{"compound": "(111) surface of germanium with every outermost atom terminated by a single hydrogen atom", "system": "etch step Cl2(g) → Cl (on a further Ge) + Cl (on the site's neighbour Ge), with the surface's Ge-Ge and Ge-Ge parted, and Ge-H formed (the first reaction of Cl2 near the Ge-Ge back bond of (*Ge)3GeH), A_cell = 1.25 nm²", "method": "HSE06-D3(BJ)//r²SCAN+rVV10", "remark": "its k-points omit Γ, so the gap may be too wide", "calculated pre-reaction bandgap of the thin slab with surface states [eV]": 1.82, "position of the slab's highest filled level prior to reaction, with the vacuum level set to zero [eV]": -4.86, "energy of the lowest unoccupied state of the initial slab, referenced to vacuum [eV]": -3.04, "calculated band gap of the thin slab with adsorbed products, including surface states [eV]": 1.21}
{"compound": "α-cristobalite SiO2(101) with 4.9 single silanols per nm²", "system": "reaction O-SiH2(SiH3)* + NH3 → O-SiH2(NH2)* + SiH4 (co-reactant's ligand exchange; following O-H* + Si3H8 → O-SiH2(SiH3)* + SiH4; the grafted Si is bonded to one O of the surface), 1.63 nm² cell", "method": "HSE06-D3(BJ)//r²SCAN+rVV10", "calculated pre-reaction bandgap of the thin slab with surface states included [eV]": 6.35, "ε_HOMO of the starting slab relative to the vacuum level [eV]": -7.66, "E_LUMO of the slab vs. vacuum (before the step) [eV]": -1.31, "calculated thin-slab band gap including surface states at the transition state [eV]": 3.55, "calculated electronic gap of the thin slab model with its surface states following the reaction and release of any volatile product [eV]": 5.78, "highest occupied level of the slab relative to the vacuum level after the reaction and removal of any gaseous product [eV]": -7.19}
{"compound": "Cl/NH-terminated β-Si3N4(0001) (6.0 Cl/nm², 6.0 NH/nm²)", "system": "etch step (*N)2SiCl2 + HF(g) → (*N)SiCl2F + *NH (HF breaking the Si-N back bond; once the site has reacted with 1 HCl; the site also has a dative bond to *NH2), A_cell = 1.50 nm²", "method": "HSE06-D3(BJ)//r²SCAN+rVV10", "remark": "includes the relief of any strain from the step before; one edge is a state of the slab's back; other bonds change too", "calculated band gap of the thin slab with adsorbed products, including surface states [eV]": 5.01}